Within GGA-PBE, Au2CuSn3 (Cmc21) (-1% biaxial strain in the (001) plane) is found to have a volume per atom of 22 Å³/atom.